Simulation summary

Crystal & Space group & Functional & Remark & Mean electron mass [m_e] \\
\hline
MgIn2ZrN4 & Pmm2 & vdW-DF3-opt1 & doubtful: the gap is so narrow that the bands may be inverted & 0.10 \\
Pb4CdSe5 & R-3m & PBEsol & doubtful: the gap is so narrow that the bands may be inverted & 0.12 \\
C12H12Cl4N2Pt & P-1 & r2SCAN+D3(BJ) & - & 0.93 \\
KAg2AsCl6 & R-3 & WC & - & 1.05 \\